Calculated properties

Q: What does harmonic transition-state theory on RPBE//rev-vdW-DF2 give for WBr5* + SiCl3* -> WBr4* + SiBrCl3* on Si-terminated tetragonal WSi2 (112) (remark: the surface itself rearranges; further bonds break past the saddle)?
A: The log10 kb (s⁻¹ per site, unit coverages) at 300 °C is 1.6.

Q: What does harmonic transition-state theory on r2SCAN+rVV10//rev-vdW-DF2 give for the surface reaction Al(N(CH3)2)2(ads) + TiCl4(ads) → Al(N(CH3)2)2Cl(ads) + TiCl3(ads) on Al-terminated γ-TiAl(110) (remark: the same calculation in rev-vdW-DF2 missed its lab check on barriers; the energy of spin polarization is rev-vdW-DF2's; the program warned about an electronic state; close to its periodic image, so may depend on the cell's size; the slab's lower magnetic state isn't used)?
A: The log10 kb (s⁻¹ per site, unit coverages) at 300 °C is 9.8.

Q: What does harmonic transition-state theory on RPBE//rev-vdW-DF2 give for the surface step H2O* + F* → HF* + OH* on the (0001) face of ruthenium?
A: The log10 kb (s⁻¹ per site, unit coverages) at 300 °C is 12.2.

Q: What does harmonic transition-state theory on RPBE//rev-vdW-DF2 give for HCO* dissociation to CH* + O* on CHC/Rh(111) with 4.0 CHC species/nm² (periodic surface cell of 1.01 square nanometres) (remark: the surface itself rearranges; counts from the reactant's rearranged layer)?
A: The log10 kb (s⁻¹ per site, unit coverages) at 300 °C is -3.3.